DFT results

1. 2H-moly disulfide, C_S–Cl_S center, 2H polytype, at the measured lattice, charge 0, C3v symmetry: HSE06 mean C–Mo distance (defect C to 3 Mo neighbours) 2.015 Å